First-principles data

Q: What does transition-state theory on r2SCAN+rVV10 (no better than guessing on published processes) give for the initial uptake of MoO2Cl2 after the inhibitor butylphosphonic acid (100 Pa; a full layer wherever it stays) on clean Ru(0001) surface versus an a-HfO₂ surface with 6.7 OH groups per nm² (precursor at 10 Pa) (remark: this method missed its lab check on sticking probabilities; first steps on ideal surfaces, not a film's selectivity; one patch of a glass that a learned potential made; the limits are for a further step that takes 1 s or no time; this approach missed its lab check on selectivity; uptake on HfO2 is rough)?
A: The lower limit of log10 of the uptake rate on Ru(0001) over that on HfO2 (250 °C) is -8.5 and the upper limit of log10 of the uptake rate on Ru(0001) over that on HfO2 (250 °C) is 2.9.